Simulation summary

Q: What does mBEEF give for Co5MoTa6 (Immm) (remark: not the ground state; doubtful: it includes the strain energy of another functional's geometry)?
A: The formation energy per atom is -0.2 eV/atom.

Q: What does DFT-HSE06 give for GaIn2BP4 (I-42m)?
A: The formation energy per atom is -0.2 eV/atom.

Measurements on Bi2Te3 (R-3m) find a formation enthalpy of -17.9 kcal/mol (298 K, EMF).
Q: What does PBEsol+D3(BJ) give for Bi2Te3 (C2/m)?
A: The formation energy per atom is -0.2 eV/atom.

Q: What does BEEF-vdW give for Pt6FeIr (P-3m1) (remark: doubtful: it includes the strain energy of another functional's geometry)?
A: The formation energy per atom is 0.0 eV/atom.

Task: estimate the PET-OMAD-S (machine-learned potential) result for ScAgSiSe4 (I-4).
Answer: formation energy per atom -0.7 eV/atom

Q: What does MACE-MPA-0 (machine-learned potential) give for PtCo3Al4 (Im-3m)?
A: The formation energy per atom is -0.7 eV/atom.

Task: estimate the DFT-PBEsol result for Sr2Rh4NiP3 (P-4m2).
Answer: formation energy per atom -0.8 eV/atom

Q: What does DFT-PBEsol give for FeCo3Pt (P21/m)?
A: The formation energy per atom is 0.0 eV/atom.

Q: What does DFT-HSE06 give for HfAg2BaTeS2Se (P1) (remark: doubtful: it includes the strain energy of another functional's geometry)?
A: The formation energy per atom is -1.1 eV/atom.

Q: What does DFT-HSE06 give for Ga4ScZr (P6/mmm) (remark: doubtful: it includes the strain energy of another functional's geometry)?
A: The formation energy per atom is -0.6 eV/atom.

Q: What does PET-MAD-S 1.6 (machine-learned potential) give for Hg2Zn2SSe3 (R3m)?
A: The formation energy per atom is -0.5 eV/atom.

Task: estimate the DFT-PBEsol result for WTiTa2N2 (P2_1/m).
Answer: formation energy per atom -0.9 eV/atom

Q: What does HSE06+D3(BJ) give for Zr3S2Se2Te2 (P3m1) (remark: doubtful: it includes the strain energy of another functional's geometry)?
A: The formation energy per atom is -1.5 eV/atom.

Task: estimate the DFT-r2SCAN result for Cu2RhTi (I4/mmm).
Answer: formation energy per atom -0.4 eV/atom

Q: What does DFT-HSE06 give for Al3Co6Y2B (P-6m2) (remark: doubtful)?
A: The formation energy per atom is -0.3 eV/atom.

Task: estimate the PET-OMAD-S (machine-learned potential) result for In4BP2As3 (R3m).
Answer: formation energy per atom 0.0 eV/atom

Q: What does DFT-PBEsol give for CuCoSn4 (I422)?
A: The formation energy per atom is -0.1 eV/atom.

Q: What does DFT-PBEsol give for Ru5Al3 (Cmmm)?
A: The formation energy per atom is -0.4 eV/atom.

Q: What does DFT (LDA) give for NiZrSi (P-62m) (remark: doubtful: it includes the strain energy of another functional's geometry)?
A: The formation energy per atom is -0.9 eV/atom.

Task: estimate the DFT-HSE06 result for Au2USi2 (I4/mmm) (remark: doubtful: it includes the strain energy of another functional's geometry).
Answer: formation energy per atom -0.5 eV/atom

Q: What does PET-OMAD-S (machine-learned potential) give for Rh6SnPb (C2/m) (C2/m order)?
A: The formation energy per atom is -0.1 eV/atom.

Task: estimate the DFT (LDA) result for Pb4As2O (I4mm).
Answer: formation energy per atom -0.3 eV/atom

Task: estimate the DFT-PBEsol result for HgCu2GeS2Te2 (C2).
Answer: formation energy per atom -0.2 eV/atom

Task: estimate the rev-vdW-DF2 result for TaPt2Te6 (C2/m).
Answer: formation energy per atom -0.2 eV/atom